{"compound": "tetragonal Zr4GaSb", "space_group": "P4/mcc", "system": "Mössbauer signal from 121Sb nuclei", "method": "DFT (r2SCAN)", "chemical isomer shift of antimony with respect to InSb [mm/s]": 1.48, "Sb quadrupole coupling constant [mm/s]": -11.66, "V_zz(Sb) [×10²¹ V/m²]": 26.6, "asymmetry parameter η of the Sb EFG tensor": 0.00}
{"compound": "orthorhombic Mg6Ag2Zn", "space_group": "Immm", "method": "DFT (r2SCAN)", "bandwidth of hyperbolic dispersion [eV]": 0.00, "mean imaginary part of the interband dielectric function from 800 to 2500 nm": 74}
{"compound": "rhombohedral K3BN2", "space_group": "R-3c", "method": "hybrid DFT (HSE06)", "theoretical direct gap E_g^dir [eV]": 2.97, "theoretical band gap with SOC [eV]": 2.91}
{"compound": "tetragonal Cr3RuRh2", "space_group": "P4/mmm", "method": "DFT (r2SCAN)", "Im ε_inter at ħω = 0.5 eV": 101, "Im ε_inter at ħω = 0.75 eV": 90, "Im ε_inter at ħω = 1 eV": 74, "Im ε_inter at ħω = 1.25 eV": 53, "Im ε_inter at ħω = 1.5 eV": 43, "Im ε_inter at ħω = 2 eV": 23}